Q: What does rev-vdW-DF2 give for the reaction Sc(acac)3* + H* → Sc(acac)2* + Hacac* on Al/Sc-terminated Al3Sc(111) precovered with 6.9 H per nm² (2.03 nm² cell, Hacac: acetylacetone (enol), acac: acetylacetonate) (remark: the saddle has no imaginary mode on a rigid slab; the layer rearranges into a higher form than its reference, and a lower one may exist; the search may have missed a lower arrangement of the layer; the barrier may be too low, as DFT didn't follow the whole path; DFT didn't follow the whole path)?
A: The Sc-O distance in the transition state (breaking bond) is 2.70 Å, the O-H distance in the transition state (forming bond) is 0.99 Å, the net Bader charge on the adsorbate in the transition state is -3.17 e and the zero-point correction to the forward barrier is 0.09 eV.